CrAu₃ [P6₃/mmc, hexagonal], spins up-down-up-down by optB86b-vdW → magnetic moment per atom 0.0 Bohr magnetons per atom
ordered SrCoGe₀.₅Si₀.₅ [P4mm, tetragonal] by vdW-DF2 → reflectance R at λ = 589 nm 39.82 %, real refractive index (589 nm) 2.037, extinction coefficient k at 589 nm 2.078, real refractive index (193 nm) 1.514, extinction coefficient k at 193 nm 1.386
Sr₂Fe₂OSe₂F₂ [I4/mmm, tetragonal], spins alternating (101) planes by HSE06 → magnetic moment per atom 0.0 Bohr magnetons per atom
MnCo2 [Fd-3m], on the lattice of TiCo2 by r2SCAN → c44 72.58 GPa, highest spin moment of any atom 3.730 μ_B, VRH Poisson's ratio 0.399, isotropic aggregate V_P 5.473 km s⁻¹, S-wave velocity of the polycrystalline material 2.245 km s⁻¹, Debye temperature from elastic constants 331.6 K
MgScBi [P4/nmm, tetragonal] by MACE-MPA-0 (machine-learned potential) → cell volume per atom 25 Å³/atom
Ta₃NbO₅ [Cm, monoclinic], on the lattice of Ta3NbN5 by PBEsol → electronic DOS in a window of about ±0.2 eV centered on the Fermi energy 0.344 states/eV per atom
LaF₂I [R-3m, rhombohedral] by HSE06+D3 → calculated smallest direct gap 4.789 eV
ZnGaAlS4 [I-4], -1.2% biaxial strain in the (001) plane by r2SCAN → ΔE vs. the undeformed cell 1.506 meV per atom, direction-averaged in-plane stress σ_ip (positive for tension) -0.908 GPa
Fe3Ge [Pm-3m], spins parallel by AM05 → magnetic moment per atom 1.6 Bohr magnetons per atom [experiment: Fe3Ge (cubic L1_2 (ε1), Pm-3m): saturation moment per atom 1.65 μB (0 K)]
Nb₄W₂CoAg [R-3m, rhombohedral] by r2SCAN → volumetric mass density 11.32 g cm⁻³, mean distance to the closest neighbouring atom 2.728 Å, lattice constant a 4.542 Å, unit-cell edge length c 22.32 Å, average Ag-site bond length (8 nearest neighbors) 2.828 Å
ordered Mg₀.₂₅Cd₀.₇₅Po [P-43m, cubic] by PET-MAD-S 1.6+D3(BJ) (machine-learned potential) (remark: without LO-TO splitting) → ω_max(Γ) 241 cm-1
Tl₃AsS₃ [R3m, rhombohedral] by HSE06@PBE → calculated bandgap 1.3 eV
CrMnCu₆ [P4/mmm, tetragonal] by PET-OMat-S (machine-learned potential) (remark: not the ground state; without LO-TO splitting) → ω_max(Γ) 250 cm-1
RuCo₆Ag₃ [P3m1, trigonal] by MACE-MPA-0 (machine-learned potential) (remark: without LO-TO splitting) → ω_max(Γ) 241 cm-1
Ni3Cu3Ga2 [Pmmm] by HSE06 → compression modulus 160 GPa
Zr3Pt4Sb2As2 [I-42m] by AM05 (remark: doubtful: it includes the strain energy of another functional's geometry) → formation enthalpy -0.8 eV/atom